Computed values

- ZrTiN₂ [No. 65], neutral Vac_Zr (site 1 of 2), supercell size: 32 atoms, reference: pure elements: DFT-LDA (remark: doubtful: it includes the strain energy of another functional's geometry) formation energy 4.03 eV